Calculated properties

MoCo8 in I4/mmm, (100) surface, 14.9 Å film | PBEsol | work function Φ: 4.67 eV
tetragonal Al<sub>3</sub>TiN<sub>4</sub> in I4/mmm, (1 0 0) surface, 6.2 Å slab | optB88-vdW | work function Φ: 2.45 eV
orthorhombic AlY<sub>2</sub> in Pnma, (0 1 0) surface, 5.1 Å slab | BEEF-vdW | work function Φ: 3.24 eV
Pd8Au2Te in C2/m, (100) surface, 20.6 Å film | r²SCAN | work function Φ: 5.07 eV
ScCuGe in P-62m, (10-10) surface, 5.6 Å film | r2SCAN+SOC | work function Φ: 3.29 eV
Rh<sub>3</sub>Ta, (0001)-cut slab, ~11 Å thick, outermost Rh replaced by Cu | SOGGA | work function Φ: 4.60 eV
rhombohedral ordered Hf<sub>0.5</sub>Zr<sub>0.5</sub>Cu<sub>3</sub> in R-3, (11-20) surface, 11.1 Å slab | PBEsol | work function Φ: 4.84 eV
tetragonal SnHf<sub>2</sub> in I4/mmm, (0 0 1) surface, 4.8 Å slab | r²SCAN | work function Φ: 3.48 eV
monoclinic InAu<sub>5</sub> in P2/m, (1 1 0) surface, 8.5 Å slab | PBEsol (remark: doubtful: the cells may differ in a second way, such as a distortion that only some of them made, so their differences needn't come from the stated change) | work function Φ: 4.84 eV
tetragonal GaZnAu<sub>2</sub>Sr in I-4m2, (1 0 0) surface, 12.9 Å slab | TASK | work function Φ: 3.16 eV
rhombohedral Sn<sub>8</sub>AgAu<sub>6</sub> in R-3, (11-20) surface, 8.1 Å slab | r2SCAN+SOC | work function Φ: 4.37 eV
CaMg5Cu2 in Immm, (100) surface, 10.2 Å film | r2SCAN+rVV10 | work function Φ: 3.59 eV
monoclinic IrN<sub>2</sub> in P2<sub>1</sub>/c, (0 1 0) surface, 9.8 Å slab | LDA | work function Φ: 5.30 eV
tetragonal NbZrSb in I4/mmm, (0 0 1) surface, 7.4 Å slab | mBEEF | work function Φ: 3.34 eV
CoGe<sub>2</sub>, (100)-cut slab, ~7 Å thick, outermost Co replaced by Ir | r²SCAN | work function Φ: 4.85 eV
CrPt5, (010) film, about 12 Å thick | r²SCAN | work function Φ: 5.44 eV